Simulation summary

Sc2S2BrI in Pmm2, free-standing 2D crystal, 2L by r2SCAN+D3(BJ) (remark: doubtful) → ionization potential 6.38 eV
MgCu2GeSe4 in I-42m, (100) surface, 11.4 Å film by BEEF-vdW → ionization potential 6.02 eV
chalcopyrite CuGaSe2 in I-42d, (1 1 0) slab, 5.9 Å thick by GGA-PBEsol → ionization potential 5.33 eV
Ga5AlP4As2 in Cm, (010) surface, 5.8 Å film by HISS+SOC → ionization potential 6.15 eV